Computed values

Crystal  Space group  Method  Result
TlMgNpCl6  P-31c  r2SCAN+rVV10  density of states effective mass for electrons 30 m0; effective density of states in the conduction band at 300 K 4.2e+21 cm⁻³; E(next same-spin CB) − E(lowest CB) 0.00 eV; effective hole mass for density of states calculations 24 m0; NV (300 K) 3e+21 cm⁻³; energy separation to the next valence band of the same spin 0.00 eV
Cu3Mg(OH)6Cl2  R-3m  DFT-r2SCAN  density of states effective mass for electrons 19 m0; effective density of states in the conduction band at 300 K 2.1e+21 cm⁻³; E(next same-spin CB) − E(lowest CB) 0.20 eV; valence-band hole effective mass 13 m0; effective hole mass for density of states calculations 9.4 m0; NV (300 K) 7.3e+20 cm⁻³
ordered RbNaSe0.5S0.5  P4mm  r2SCAN+rVV10  density of states effective mass for electrons 0.28 m0; effective density of states in the conduction band at 300 K 3.7e+18 cm⁻³; splitting between the lowest and second-lowest conduction bands 1.11 eV; valence-band hole effective mass 2.1 m0; effective hole mass for density of states calculations 4.0 m0; NV (300 K) 2e+20 cm⁻³
Li2ClF  P4/nmm  DFT-r2SCAN  density of states effective mass for electrons 0.61 m0; effective density of states in the conduction band at 300 K 1.2e+19 cm⁻³; splitting between the lowest and second-lowest conduction bands 1.79 eV; valence-band hole effective mass 1.9 m0; effective hole mass for density of states calculations 11 m0; NV (300 K) 9.1e+20 cm⁻³
Ba2YTaO6  Fm-3m  DFT-r2SCAN  density of states effective mass for electrons 2.5 m0; effective density of states in the conduction band at 300 K 9.7e+19 cm⁻³; splitting between the lowest and second-lowest conduction bands 0.00 eV; valence-band hole effective mass 2.2 m0; effective hole mass for density of states calculations 7.2 m0; NV (300 K) 4.9e+20 cm⁻³
LaHS  P63/mmc  DFT-r2SCAN  density of states effective mass for electrons 0.47 m0; effective density of states in the conduction band at 300 K 8e+18 cm⁻³; splitting between the lowest and second-lowest conduction bands 0.60 eV; valence-band hole effective mass 1.2 m0; effective hole mass for density of states calculations 3.4 m0; NV (300 K) 1.6e+20 cm⁻³
RbKWS4  P21/m  r2SCAN+rVV10  density of states effective mass for electrons 3.9 m0; effective density of states in the conduction band at 300 K 2e+20 cm⁻³; splitting between the lowest and second-lowest conduction bands 0.05 eV; valence-band hole effective mass 1.3 m0; effective hole mass for density of states calculations 2.7 m0; NV (300 K) 1.1e+20 cm⁻³
dysprosium orthoarsenate  I41/amd  DFT-r2SCAN  density of states effective mass for electrons 0.46 m0; effective density of states in the conduction band at 300 K 7.8e+18 cm⁻³; splitting between the lowest and second-lowest conduction bands 1.93 eV; valence-band hole effective mass 3.1 m0; effective hole mass for density of states calculations 5.7 m0; NV (300 K) 3.4e+20 cm⁻³